DFT results

HfV2Al4 [I4/mmm] by r2SCAN -> modulus of rigidity (G) 98.7 GPa, Young's modulus 235 GPa, Poisson's ratio 0.19, calculated density 5.83 g/cm3, bulk modulus under hydrostatic loading 125 GPa, universal anisotropy index A^U 0.27
rhombohedral Bi3As [R3m] by r²SCAN+rVV10 -> modulus of rigidity (G) 17.7 GPa, Young's modulus 46.2 GPa, Poisson's ratio 0.30, calculated density 9.21 g/cm3, bulk modulus under hydrostatic loading 34.8 GPa, universal anisotropy index A^U 2.5
monoclinic KC6HO4Cl2·2H2O [P21/c] by r²SCAN+rVV10 -> modulus of rigidity (G) 11.4 GPa, Young's modulus 29.4 GPa, Poisson's ratio 0.29, calculated density 2.06 g/cm3, bulk modulus under hydrostatic loading 20.7 GPa, universal anisotropy index A^U 1.5
AgCu2MgO2(SeO4)2 [P1] by r2SCAN -> modulus of rigidity (G) 20.2 GPa, Young's modulus 53.7 GPa, Poisson's ratio 0.33, calculated density 4.49 g/cm3, bulk modulus under hydrostatic loading 43.2 GPa, universal anisotropy index A^U 2.4
orthorhombic Y2In3Sn3 [Pmmm] by r2SCAN -> modulus of rigidity (G) 19.2 GPa, Young's modulus 52.2 GPa, Poisson's ratio 0.36, calculated density 7.21 g/cm3, bulk modulus under hydrostatic loading 62.0 GPa, universal anisotropy index A^U 0.43
tetragonal MgCuAg2 [I4/mmm] by r2SCAN -> modulus of rigidity (G) 30.5 GPa, Young's modulus 82.6 GPa, Poisson's ratio 0.35, calculated density 7.89 g/cm3, bulk modulus under hydrostatic loading 94.4 GPa, universal anisotropy index A^U 3.0
orthorhombic Hf3Ti3Al2 [Pmmm] by r2SCAN -> modulus of rigidity (G) 63.4 GPa, Young's modulus 158 GPa, Poisson's ratio 0.25, calculated density 8.25 g/cm3, bulk modulus under hydrostatic loading 104 GPa, universal anisotropy index A^U 0.91
Ba3Rh7Zn2 [R-3m] by r2SCAN -> modulus of rigidity (G) 36.2 GPa, Young's modulus 98.0 GPa, Poisson's ratio 0.35, calculated density 9.18 g/cm3, bulk modulus under hydrostatic loading 111 GPa, universal anisotropy index A^U 0.35